ordered MgSn$_{0.5}$Si$_{0.5}$N$_{2}$ (Pc) was studied in an optimally tuned hybrid (PBE-based), where its optimally tuned short-range exact-exchange fraction equals 25.0 % and its spread of the Wannier function used for tuning equals 1.40 Å².
SrSi4O9 (P21) was studied in an optimally tuned hybrid (PBE-based), where its optimally tuned short-range exact-exchange fraction equals 36.3 % and its spread of the Wannier function used for tuning equals 1.14 Å².
Hg$_{2}$AgYCaSrO$_{6}$ (P2$_{1}$/m) was studied in an optimally tuned hybrid (PBE-based), where its optimally tuned short-range exact-exchange fraction equals 26.1 % and its spread of the Wannier function used for tuning equals 1.21 Å².
ordered SiSe$_{0.5}$S$_{1.5}$ (P4$_{2}$/nmc) was studied in an optimally tuned hybrid (PBE-based), where its optimally tuned short-range exact-exchange fraction equals 35.5 % and its spread of the Wannier function used for tuning equals 2.30 Å².
Within an optimally tuned hybrid (PBE-based), K2Mo3O10 (C2/c) is found to have an optimally tuned short-range exact-exchange fraction of 20.4 % and a spread of the Wannier function used for tuning of 1.10 Å².
Within an optimally tuned hybrid (PBE-based), K2ZrO2(O2) (P-1) is found to have an optimally tuned short-range exact-exchange fraction of 36.9 % and a spread of the Wannier function used for tuning of 1.55 Å².
Within an optimally tuned hybrid (PBE-based), Pb$_{2}$PO$_{4}$I (P2$_{1}$/c) is found to have an optimally tuned short-range exact-exchange fraction of 41.2 % and a spread of the Wannier function used for tuning of 2.99 Å².
Within an optimally tuned hybrid (PBE-based), LiSr2BiSe (P63/mmc) is found to have an optimally tuned short-range exact-exchange fraction of 40.0 % and a spread of the Wannier function used for tuning of 4.39 Å².
Rb$_{2}$O$_{2}$ (Immm) was studied in an optimally tuned hybrid (PBE-based), where its optimally tuned short-range exact-exchange fraction equals 36.0 % and its spread of the Wannier function used for tuning equals 1.86 Å².
chalcopyrite Ga$_{0.5}$Al$_{0.5}$N was studied in an optimally tuned hybrid (PBE-based), where its optimally tuned short-range exact-exchange fraction equals 25.8 % and its spread of the Wannier function used for tuning equals 1.37 Å².
Within an optimally tuned hybrid (PBE-based), ordered Mg$_{0.25}$Zn$_{0.75}$O (P6$_{3}$mc) is found to have an optimally tuned short-range exact-exchange fraction of 28.9 % and a spread of the Wannier function used for tuning of 0.92 Å².
Within an optimally tuned hybrid (PBE-based), ZnCu$_{2}$SiSe$_{2}$S$_{2}$ (C2) is found to have an optimally tuned short-range exact-exchange fraction of 26.6 % and a spread of the Wannier function used for tuning of 0.78 Å².
KPbBiTeO6 (P21) was studied in an optimally tuned hybrid (PBE-based), where its optimally tuned short-range exact-exchange fraction equals 24.7 % and its spread of the Wannier function used for tuning equals 0.97 Å².
Within an optimally tuned hybrid (PBE-based), BaHfB$_{2}$O$_{6}$ (R$\bar{3}$c) is found to have an optimally tuned short-range exact-exchange fraction of 32.8 % and a spread of the Wannier function used for tuning of 1.06 Å².
Ga$_{2}$BeSiN$_{4}$ (Pna2$_{1}$) was studied in an optimally tuned hybrid (PBE-based), where its optimally tuned short-range exact-exchange fraction equals 26.3 % and its spread of the Wannier function used for tuning equals 1.40 Å².
Sn$_{2}$TlRbO$_{3}$ (P2$_{1}$3) was studied in an optimally tuned hybrid (PBE-based), where its optimally tuned short-range exact-exchange fraction equals 41.6 % and its spread of the Wannier function used for tuning equals 2.08 Å².
Cu2CdSiS4 (Pc) was studied in an optimally tuned hybrid (PBE-based), where its optimally tuned short-range exact-exchange fraction equals 25.3 % and its spread of the Wannier function used for tuning equals 4.83 Å².
Within an optimally tuned hybrid (PBE-based), Na4Cu2SbP (Amm2) is found to have an optimally tuned short-range exact-exchange fraction of 33.8 % and a spread of the Wannier function used for tuning of 3.78 Å².
Within an optimally tuned hybrid (PBE-based), VK$_{2}$SbSe$_{2}$S$_{3}$ (Pm) is found to have an optimally tuned short-range exact-exchange fraction of 36.5 % and a spread of the Wannier function used for tuning of 2.43 Å².
Within an optimally tuned hybrid (PBE-based), Al$_{32}$AsP$_{31}$ (Pm) is found to have an optimally tuned short-range exact-exchange fraction of 31.5 % and a spread of the Wannier function used for tuning of 2.82 Å².
TlAsO$_{3}$ (R$\bar{3}$) was studied in an optimally tuned hybrid (PBE-based), where its optimally tuned short-range exact-exchange fraction equals 48.4 % and its spread of the Wannier function used for tuning equals 2.46 Å².
CdTl$_{2}$O$_{2}$ (R$\bar{3}$m) was studied in an optimally tuned hybrid (PBE-based), where its optimally tuned short-range exact-exchange fraction equals 15.1 % and its spread of the Wannier function used for tuning equals 3.57 Å².
Ir$_{8}$Ta$_{5}$Ti$_{3}$Li$_{3}$Si$_{8}$ (Amm2) was studied in an optimally tuned hybrid (PBE-based), where its optimally tuned short-range exact-exchange fraction equals 9.7 % and its spread of the Wannier function used for tuning equals 2.55 Å².
Within an optimally tuned hybrid (PBE-based), Cu$_{2}$LaKSb$_{2}$S$_{6}$ (Pmn2$_{1}$) is found to have an optimally tuned short-range exact-exchange fraction of 28.0 % and a spread of the Wannier function used for tuning of 2.29 Å².
Within an optimally tuned hybrid (PBE-based), Al4SeS3 (P63/mmc) is found to have an optimally tuned short-range exact-exchange fraction of 33.1 % and a spread of the Wannier function used for tuning of 2.24 Å².
tetragonal MoBaO$_{4}$ was studied in an optimally tuned hybrid (PBE-based), where its optimally tuned short-range exact-exchange fraction equals 26.0 % and its spread of the Wannier function used for tuning equals 3.72 Å².
Within an optimally tuned hybrid (PBE-based), Ag$_{2}$BaGeS$_{4}$ (I222) is found to have an optimally tuned short-range exact-exchange fraction of 27.9 % and a spread of the Wannier function used for tuning of 2.30 Å².
Ca6HfO8 (Fm-3m) was studied in an optimally tuned hybrid (PBE-based), where its optimally tuned short-range exact-exchange fraction equals 29.9 % and its spread of the Wannier function used for tuning equals 1.13 Å².
ordered LiGa$_{0.25}$Al$_{0.75}$O$_{2}$ (C2) was studied in an optimally tuned hybrid (PBE-based), where its optimally tuned short-range exact-exchange fraction equals 33.8 % and its spread of the Wannier function used for tuning equals 0.93 Å².
Within an optimally tuned hybrid (PBE-based), Os$_{3}$RuP$_{8}$ (P2/m) is found to have an optimally tuned short-range exact-exchange fraction of 8.8 % and a spread of the Wannier function used for tuning of 2.54 Å².
BeBa$_{3}$O$_{4}$ (R$\bar{3}$c) was studied in an optimally tuned hybrid (PBE-based), where its optimally tuned short-range exact-exchange fraction equals 23.4 % and its spread of the Wannier function used for tuning equals 1.79 Å².
Within an optimally tuned hybrid (PBE-based), AlLaSrGeO$_{6}$ (R3) is found to have an optimally tuned short-range exact-exchange fraction of 27.7 % and a spread of the Wannier function used for tuning of 1.14 Å².